{"formula": "rutile GeO2", "sg": "P42/mnm", "case": "Tc on Ge's site, charge +1, spin 1, about C2h symmetry, nucleus: Tc with 6 O at 1.91 to 1.94 Å, part of the defect and with the most spin", "xc": "HSE06", "remark": "not checked against measurements; the ground state is unsure", "quadrupole coupling eQVzz/h of ⁹⁹Tc [MHz]": 57.2, "field-gradient asymmetry η": 0.50}
{"formula": "sapphire (aluminum oxide)", "case": "technetium at the aluminum position, charge +2, spin 1, about C1 symmetry, nucleus: Tc with 6 O at 1.85 to 1.99 Å, part of the defect and with the most spin", "xc": "DD-PBE0 on HSE06 geometries", "remark": "not checked against measurements; the sign means little, as η is near 1", "quadrupole coupling eQVzz/h of ⁹⁹Tc [MHz]": 42.7}